Simulation summary

When VThO4 in P2_1/c is calculated with HSE06, the calculated VBM–CBM gap is 2.65 eV. We ran r2SCAN on GaCu2Ge in R-3m and found that its mean atomic volume is 15.0 Å3/atom. When a GaMn3(100) slab in Pm-3m is calculated with r2SCAN, the specific surface energy is 1.61 J/m2. When PtRh2La3 in Pnma is calculated with r2SCAN, the mean atomic volume is 24.2 Å3/atom.